{"formula": "gaseous TaCl4(NiPr2)", "case": "name: tetrachloro(diisopropylamido)tantalum", "xc": "ωB97M-V without VV10//ωB97X-D3(BJ)", "dipole moment [D]": 5.39}
{"formula": "the aqueous cleavage of the Ti-O bond of Ti(OH)3-OTi(OH)3 (a cluster model of TiO2) by water", "case": "1 further explicit water, in pure water, hydrolysis", "xc": "LC-ωPBE-D3(BJ)/SMD//B3LYP-D4", "remark": "this method missed its lab check; the change with temperature is unreliable; the metal has fewer neighbors than in many solids, so may react far more easily than its film; the metal may hold too few waters; ωB97M-V's barriers on metals are below measured ones; forms with a further bridge, which can be much lower, were left out", "log10 of the Eyring rate per bond in s⁻¹ (80 °C, in pure water)": 4.3, "log10 of the Eyring rate per bond in s⁻¹ (160 °C, in pure water)": 4.4}
{"formula": "[Bi(C2H7NO)(OH)(H2O)3]2+ (solvent: water)", "case": "pentagonal pyramidal, singlet, ligand bound by 1 alcohol OH and 1 amine N, protonated at coordinated alcohol O; ligand, in any protonation state: ethanolamine", "xc": "ωB97M-V/SMD//B3LYP-D4 with no outer waters", "Wiberg bond order from Bi to the ligand's amine N": 0.41, "Wiberg bond order from Bi to the ligand's alcohol OH": 0.23, "Wiberg bond order from Bi to hydroxide": 0.73, "lowest Wiberg bond order from Bi to water": 0.18, "highest Wiberg bond order from Bi to water": 0.23}
{"formula": "N on O's site with added H near the interface of amorphous HfO2 on amorphous InGaZn4O7", "case": "2.7 Å into the amorphous InGaZn4O7 from interface 1", "xc": "HSE06", "remark": "one site in one model; includes a wider rearrangement of the stack; an unsure charge correction; its depth differs with its charge; the passivant doesn't stay bonded at the defect; not checked against measurements", "passivation reaction energy (negative if exothermic) exchanging atoms with H2 molecules (Fermi level at mid-gap of amorphous InGaZn4O7) [eV]": -2.13}
{"formula": "zinc-blende boron phosphide", "case": "hydrogen replacing phosphorus (H_P), 1×10²⁰ cm⁻³ defects in the +2 charge state, H displaced from the lattice site on relaxation, without phonon–carrier scattering", "xc": "HSE06 (partly with r²SCAN force constants) + T-matrix and Boltzmann transport", "remark": "the same calculation in r2SCAN missed its lab check on dopants that give free carriers; from a small supercell, whose images affect the defect strongly", "lattice thermal conductivity at 300 K (free paths limited by boundaries to 20 nm) [W/(m K)]": 23.0, "lattice thermal conductivity at 300 K (free paths limited by boundaries to 100 nm) [W/(m K)]": 44.6, "lattice thermal conductivity at 300 K (free paths limited by boundaries to 1000 nm) [W/(m K)]": 75.5}
{"formula": "rutile titanium dioxide", "sg": "P4_2/mnm", "case": "iridium replacing titanium (Ir_Ti), spin-polarized, total moment 2 μB at charge state +3 and 3 μB at charge state +2", "xc": "DD-r²SCAN", "remark": "the spin is unsure; depends on the cell's size; the host itself traps this carrier about as well", "transition level above valence band (+3/+2) [eV]": 0.46, "transition level below conduction band (+3/+2) [eV]": 3.01}
{"formula": "cubic zinc selenide", "case": "lithium–aluminum defect pair (Li_Zn–Al_Zn), charge 0, Cs symmetry, local vibrational mode: the 2nd highest of 6", "xc": "PBEsol at r²SCAN's lattice", "harmonic wavenumber (64-site cell, one k-point) [cm-1]": 387}
{"formula": "amorphous In-Zn oxide (In:Zn = 1:2)", "case": "Zn atom (bonded to 4 O; 2.92 Å from the defect) at an O vacancy holding one H (charge -1; as H on metal; the missing O was bonded to 4 Zn; nearest metals Zn at 1.7 Å, Zn at 1.7 Å, Zn at 1.9 Å, Zn at 2.3 Å and Zn at 3.2 Å)", "xc": "LAK on r²SCAN geometries", "remark": "such values missed their lab check; a learned potential made the glass; it may ionize in a larger cell; metals trap two of the electrons, and in HSE06 such forms are almost never as stable as charge +1", "quadrupole coupling C_Q of ⁶⁷Zn [MHz]": 30.4}